DFT results

| Crystal | Space group | Case | Theory | Result |
|---|---|---|---|---|
| NbW3Ni4Ge4 | Pm | +1.5% biaxial strain in the (001) plane | HSE06 hybrid DFT | average DOS within approximately ±0.4 eV of the Fermi level 0.297 states/eV per atom; elastic strain energy 6.201 meV/atom; mean in-plane normal stress in the tension-positive convention 4.822 GPa |
| Pd3Co3Fe | Imm2 | - | DFT-LDA | total magnetic moment per atom 1.28 Bohr magnetons per atom |